Calculated properties

compound; space group; system; functional; remark; result; experimental value
Pt3B; Cm; -; DFT-r2SCAN; -; formation energy -0.2 eV per atom; -
Ru2Si3; Pbcn; -; DFT-HSE06; -; "calculated least direct gap 1.09 eV; calculated band gap with spin-orbit coupling 1.08 eV"; band gap 0.7 eV (orthorhombic, bulk sample, from intrinsic conduction, high-temperature resistivity), band gap 0.7 eV (low-temperature, thermal gap, approximate)
Be2AsBr; I-42d; -; DFT-r2SCAN; -; formation energy -0.4 eV per atom; -
MnAl2; C2/c; spin polarization neglected; DFT-r2SCAN; -; formation energy 0.0 eV per atom; -
Yb2TaN3; C2/c; -; DFT-r2SCAN; -; volume 15 Å³ per atom; -
Y3O3TeI; P4/nmm; -; DFT-r2SCAN; -; magnetic moment 0.0 μB per atom; -
InAlO3; Pnma; -; DFT-r2SCAN; -; formation energy -2.6 eV per atom; -
TlAlTiGeO6; C2; -; DFT-HSE06; -; "calculated least direct gap 5.55 eV; calculated band gap with spin-orbit coupling 5.30 eV"; -
Ti4Ir2O; Fd-3m; (111) face; DFT-r2SCAN; -; surface energy 2.2 J/m²; -
CdZnAsI; Pna21; -; DFT-HSE06; -; "calculated least direct gap 1.95 eV; calculated band gap with spin-orbit coupling 1.80 eV"; -
Hf4Ag2AlN2; P63/mmc; (0001) face; DFT-r2SCAN; on (0001), O next to Ag, H to Ag and Hf; energy of H2O's fragments side by side in r2SCAN 0.10 eV; -
Zr4TiAgIn2; I4/mcm; -; DFT-r2SCAN; -; volume 22 Å³ per atom; -
BeAl2SiO6; Pna21; -; DFT-r2SCAN; -; volume 8 Å³ per atom; -
TbPdGa; Pnma; -; DFT-r2SCAN; -; "density 9.47 g/cm³; energy above competing phases -37 meV/atom; states at Fermi level 0.54 per eV per atom"; -
CuNiO2; I41/amd; (001) face; r²SCAN+U; -; surface energy 0.6 J/m²; -
Ba24IrO(BO2)(BO3)7P7; Cm; -; DFT-r2SCAN; -; "shear modulus 26 GPa; Young's modulus 65 GPa"; -
Ba3PtO4; Pmm2; -; DFT-r2SCAN; -; magnetic moment 0.0 μB per atom; -
Bi12RhTa2ReO28; P1; -; DFT-HSE06; -; formation energy -1.4 eV per atom; -
LaFe4Co5Si4; I4/mcm; -; DFT-r2SCAN; -; volume 13 Å³ per atom; -
Rh; Amm2; -; DFT-PBEsol; -; formation energy 0.1 eV per atom; -
Pb21CoV6O28(PO4)7; R3; -; r²SCAN+rVV10; -; volume 14 Å³ per atom; -
Ta5AlC6; C2/m; (131) face; DFT-r2SCAN; -; work function 3.6 eV; -
Ge5Si11; P1; -; DFT-HSE06; -; volume 21 Å³ per atom; -
HgCd3Te4; Amm2; -; G0W0 with spin-orbit coupling; -; calculated band gap 1.1 eV; Cd0.75Hg0.25Te (alloy, F-43m): optical gap 1.03 eV (film, electrodeposited, annealed at 300 C, optical absorption)